DFT results

F-43m phase of GaP with Zn-for-Ga substitution at 6.25% of the Ga positions (doping level 1.5×10²¹ cm⁻³), periodic array of neutral dopants, at the undoped r2SCAN lattice, no spin-orbit coupling by TASK on r2SCAN geometries (remark: not checked against measurements) -> VBM energy of the doped crystal relative to the pristine VBM, after alignment at the host cores 0.153 eV, VBM spectral weight 97 %, Zn contribution to the valence band maximum 3.6 %, CBM shift upon doping, with host-core alignment 0.119 eV, spectral weight retained by the conduction band edge 98 %, CBM weight on Zn 1.9 %
SiGe (F-43m) at 6.25% V occupancy of the Si site (1.5×10²¹ V atoms per cm³), ordered alloy, periodic array of neutral dopants, at the undoped r2SCAN lattice, no spin-orbit coupling by r²SCAN (remark: not checked against measurements) -> VBM energy of the doped crystal relative to the pristine VBM, after alignment at the host cores -0.153 eV, VBM spectral weight 77 %, V contribution to the valence band maximum 20 %, spin splitting at the top of the valence band (E_minority − E_majority) 0.268 eV, CBM shift upon doping, with host-core alignment 0.084 eV, spectral weight retained by the conduction band edge 62 %
Ge-doped cubic SrTiO3 (Pm-3m) with 12.5% of the Ti sites substituted (2.1×10²¹ cm⁻³), periodic array of neutral dopants, at the undoped r2SCAN lattice, no spin-orbit coupling by TASK on r2SCAN geometries (remark: not checked against measurements) -> VBM energy of the doped crystal relative to the pristine VBM, after alignment at the host cores 0.027 eV, VBM spectral weight 100 %, Ge contribution to the valence band maximum 0.0 %, CBM shift upon doping, with host-core alignment 0.040 eV, spectral weight retained by the conduction band edge 64 %, CBM weight on Ge 0.0 %
ZnSe (F-43m) with Na on 6.25% of the Zn sites (1.4×10²¹ cm⁻³), periodic array of neutral dopants, at the undoped r2SCAN lattice, no spin-orbit coupling by LAK on r2SCAN geometries (remark: not checked against measurements) -> VBM energy of the doped crystal relative to the pristine VBM, after alignment at the host cores 0.117 eV, VBM spectral weight 93 %, Na contribution to the valence band maximum 0.2 %, CBM shift upon doping, with host-core alignment 0.211 eV, spectral weight retained by the conduction band edge 94 %, CBM weight on Na 0.4 %